Calculated properties

Compound; System; Method; Remark; Net Al growth per cycle (400 °C) [atoms/nm²]; Net Ni growth per cycle (400 °C) [atoms/nm²]
Ni(Me-AMD)2/AlH(CH3)2 thermal ALD process for NiAl on Al-terminated NiAl(100); doses: 10 Pa for 2 s then 100 Pa for 10 s, with 5 s purges, Me-amd: N,N'-dimethylacetamidinate; a mean-field microkinetic model on optB88-vdW//rev-vdW-DF2 (worse than guessing on published processes); "this model missed its lab check; growth from the precursor alone may be false; the precursor already loosens a ligand as it lands; the model has no sink for the precursor's carbon, so any that stays limits growth; saturation is unsure, as dense layers rebuild the surface; the cycles deposit an excess of the co-reactant's metal, off the film's composition, with solid C favoured; the co-reactant alone keeps depositing its own metal"; 350000; 0.94